Ba2Ag3GaAl4 intermetallic (P-4m2)
functional: r²SCAN+D3(BJ)+SOC
remark: doubtful: it includes the strain energy of another functional's geometry
enthalpy of formation: -0.25 eV per atom

Ti3VC3 (titanium vanadium carbide) (Cmcm)
functional: HSE06
remark: doubtful: it includes the strain energy of another functional's geometry
enthalpy of formation: -0.87 eV per atom

La4CSe3 (P2/c)
functional: r2SCAN
enthalpy of formation: -1.79 eV per atom

CaTi2Ga4 intermetallic (I4/mmm)
functional: PET-OMat-S (machine-learned potential)
enthalpy of formation: -0.45 eV per atom

Nb4InTe4Se4 (F-43m)
functional: PET-MAD-S 1.6 (machine-learned potential)
enthalpy of formation: -0.77 eV per atom

Zn3STe2 (Cc)
functional: vdW-DF-cx
remark: doubtful: it includes the strain energy of another functional's geometry
enthalpy of formation: -0.47 eV per atom

ScPtZn intermetallic (P-62m)
functional: PBEsol
enthalpy of formation: -0.90 eV per atom

Sc5RhPd4 (P4/mmm)
functional: r2SCAN
enthalpy of formation: -0.96 eV per atom

Ca6Mg5Al intermetallic (Immm)
functional: PBEsol
enthalpy of formation: -0.11 eV per atom

Na4AgCl5 (sodium silver chloride) (R-3m)
functional: PBEsol
enthalpy of formation: -1.55 eV per atom

Mg4Zr2AgAu3Ga4 (Pm)
functional: vdW-DF3-opt2
remark: doubtful: it includes the strain energy of another functional's geometry
enthalpy of formation: -0.42 eV per atom

Ni4Cu3 intermetallic (I4/mmm)
functional: MACE-MPA-0 (machine-learned potential)
enthalpy of formation: 0.01 eV per atom